AM05 predicts that rhombohedral Al4Ga2InO12Y (R3, #146) (remark: doubtful: it includes the strain energy of another functional's geometry) has an energy of mixing from YGaAl2O6 and InGaAl2O6 in the R32 structure of -1.592 meV/atom.